Calculated properties

hydroxylated m-HfO₂(1̄11) surface (OH coverage: 2.3 nm⁻² terminal, 2.3 nm⁻² bridging), band of the Hf-F stretch of F bonded to Hf and Mo (one mode per cell) at the reacting site after the step O-MoF5* + H2O → O-MoF4(OH)* + HF (earlier: MoF6 binds at O-H and loses F as HF), cell area 1.3 nm² by rev-vdW-DF2 (remark: such values missed their lab check in r2SCAN+rVV10; other bonds also changed, which the equation doesn't show; the product may have lower forms; less sure, as it couples to atoms that were held) -> ν̃_harm 429 1/cm